We ran DFT (r2SCAN) on the ThIrAl (10-10) surface (P-62m) (12.3 Å thick film) and found that its work function is 2.83 eV. We ran DFT (r2SCAN) on the Ti2VSi2Ge (010) surface (Cmmm) (4.3 Å thick film) and found that its work function is 3.75 eV. When the Sc2Pd3Sn2 (11-20) surface (R3m) (6.8 Å thick film) is calculated with hybrid DFT (HSE06), the work function is 4.03 eV. We ran hybrid DFT (HSE06) on the Ru2IrCo (11-20) surface (P-6m2) (4.0 Å thick film) and found that its work function is 4.58 eV.